Formula, Space group, Case, Theory, Remark, Result
"a-Si3N4 surface (4.3 NH2 nm⁻², 4.3 NH nm⁻²)", -, "band of the symmetric N-H stretch of weakly hydrogen-bonded NH2 bonded to Hf and Si (mixed with the symmetric N-H stretch of weakly hydrogen-bonded NH2 bonded to Si; one mode per cell) at the reacting site after the step N-H* + HfCl4 → N-HfCl3* + HCl, in-plane cell area of 1.2 nm²", GGA-PBEsol, "such values missed their lab check in r2SCAN+rVV10; one small patch, and a learned potential made the glass; the product may have lower forms", harmonic vibrational frequency 3358 cm⁻¹
hydroxylated m-HfO2(-111) (2.3 terminal OH and 2.3 μ-OH per nm²), -, "band of the Hf-O stretch of OH bonded to two Hf (one mode per cell) at the reacting site before the step O-H* + O-MoO2Cl* → (O)2MoO2* + HCl (earlier: MoO2Cl2 binds at O-H and loses Cl as HCl), in-plane cell area of 1.3 nm²", rev-vdW-DF2, "such values missed their lab check in r2SCAN+rVV10; other bonds also changed, which the equation doesn't show; less sure, as it couples to atoms that were held", harmonic vibrational frequency 490 cm⁻¹
hydroxylated (101) face of α-cristobalite SiO2 with 4.9 OH nm⁻² present as single silanols, -, "band of the symmetric Si-H stretch of SiH2 bonded to Cl and O (one mode per cell) at the reacting site after the step O-SiMe3* + SiH2Cl2 → O-SiH2Cl* + SiMe3Cl (earlier: SiMe3(NMe2) binds at O-H and loses NMe2 as HNMe2), in-plane cell area of 1.6 nm²", GGA-PBEsol, such values missed their lab check in r2SCAN+rVV10; the product may have lower forms, harmonic vibrational frequency 2187 cm⁻¹
HfSiO4, I41/amd, "Si on Hf's site next to a vacancy of Hf, charge -4, C2 symmetry, local vibrational mode: the 2nd highest of 3 found about its light atoms, in a phonon gap", r²SCAN, "its lab check passed, but had no case like this", harmonic frequency 758 cm⁻¹; harmonic wavenumber for ²⁸Si → ³⁰Si isotopic substitution at the Si atom of the defect 751 cm⁻¹
wurtzite gallium nitride, "P63mc, hexagonal", "B_Ga–N_i complex, charge -1, Cs symmetry, local vibrational mode: the highest of 10, shared by the defect's N and B", RPBE at r2SCAN's lattice, -, harmonic frequency 1228 cm⁻¹
zinc blende gallium arsenide, "F-43m, cubic", "Be_Ga–Sn_Ga complex, charge 0, Cs symmetry, local vibrational mode: the 2nd highest of 3", RPBE at r2SCAN's lattice, -, harmonic frequency calculated in the 64-atom host supercell with one k-point 521 cm⁻¹
"MgO(100), clean surface", -, "band of the umbrella of CH3 bonded to Si (2 modes per cell) at the reacting site after the step SiMe3(NMe2) → SiMe3* + NMe2*, in-plane cell area of 1.4 nm²", r2SCAN+rVV10, such values missed their lab check in r2SCAN+rVV10; the product may have lower forms, mean harmonic wavenumber weighted by IR intensity 1271 cm⁻¹; harmonic wavenumber with deuterium substituted for hydrogen 995 cm⁻¹
H/Si(100)-(2×1) at 1 ML coverage (one H on each dimerized Si), -, "band of the symmetric B-Cl stretch of Cl bonded to B (mixed with the Si-B stretch of B bonded to two Cl and Si; motion of the slab's own bonds; the lower in wavenumber of 2 such; one mode per cell) at the reacting site after the step Si-H* + BCl3 → Si-BCl2* + HCl, in-plane cell area of 1.2 nm²", rev-vdW-DF2, "the product may have lower forms; less sure, as it couples to atoms that were held", harmonic vibrational frequency 431 cm⁻¹
"AlN(10-10), with one NH2 on each top Al and one H on each top N", -, "band of the twist of NH2 bonded to Al and Hf (mixed with the wag of NH2 bonded to Al and Hf; one mode per cell) at the reacting site before the step N-H* + N-Hf(NH2)3* → (N)2Hf(NH2)2* + NH3 (earlier: HfCl4 binds at N-H and loses Cl as HCl, then NH3 replaces the grafted group's Cl with NH2, releasing HCl (three times)), 0.9 nm² cell", r2SCAN+rVV10, -, harmonic vibrational frequency 817 cm⁻¹; harmonic wavenumber with deuterium substituted for hydrogen 618 cm⁻¹
cubic boron arsenide, -, "H_i, charge +1, Cs symmetry, local vibrational mode: the highest of 3, an asymmetric B-H-As stretch", RPBE at r2SCAN's lattice, "rough, as the stretch pulls hard on its neighbours", harmonic frequency calculated in the 64-atom host supercell with one k-point 2239 cm⁻¹
bixbyite In2O3, Ia-3, "Mg on In's site, charge -1, S6 symmetry, local vibrational mode: the only one, in a phonon gap", RPBE at r2SCAN's lattice, "its lab check passed, but had no case like this; may lie within the host's longitudinal optical band", harmonic frequency 272 cm⁻¹
bare Mo(110) surface, -, "band of the symmetric Mo-C stretch of CH3 bonded to three Mo (one mode per cell) at the reacting site after the step NMe2* → NMe* + CH3* (earlier: NMe2 is adsorbed alone), in-plane cell area of 1.1 nm²", GGA-PBEsol, such values missed their lab check in r2SCAN+rVV10; the product may have lower forms, harmonic vibrational frequency 404 cm⁻¹
bare Rh(111), -, "band of the C-H stretch of CH bonded to two C and Co (5 modes per cell) at the reacting site after the step CoCp(CO)2 → Co(C5H5)(CO)* + CO*, 1.0 nm² cell", GGA-PBEsol, such values missed their lab check in r2SCAN+rVV10; the product may have lower forms, mean harmonic wavenumber weighted by IR intensity 3150 cm⁻¹
zinc-blende InP, F-43m, "P on In's site next to P on In's site, charge -2, C1 symmetry, local vibrational mode: the 4th highest of 10 found about its light atoms", r²SCAN, further local modes may be missing, harmonic frequency 394 cm⁻¹
hydroxylated α-Al2O3(0001) with a bridging OH density of 15.3 nm⁻², -, "band of the bend of OH bonded to two Al (the 2nd highest in wavenumber of 3 such; 5 modes per cell) at the reacting site after the step O-H* + (O)2MoF4* → (O)3MoF3* + HF (earlier: MoF6 binds at O-H and loses F as HF, then the grafted group loses F as HF to another O-H), in-plane cell area of 1.4 nm²", rev-vdW-DF2, such values missed their lab check in r2SCAN+rVV10; the product may have lower forms, mean harmonic wavenumber weighted by IR intensity 892 cm⁻¹
bare Ir(111), -, "band of the up-and-down vibration of H bonded to three Ir (mixed with the in-plane vibration of H bonded to three Ir; one mode per cell) at the reacting site before the step SiH3* → SiH2* + H* (earlier: SiH4 dissociates at its bond to H), 1.0 nm² cell", r2SCAN+rVV10, "such values missed their lab check in r2SCAN+rVV10; one H had left the Si atom beforehand, which the equation doesn't show", harmonic vibrational frequency 1312 cm⁻¹; harmonic wavenumber with deuterium substituted for hydrogen 930 cm⁻¹